crystal	symmetry	functional	min. internuclear distance [Å]
TaAs2	C2/m, #12	r2SCAN	2.429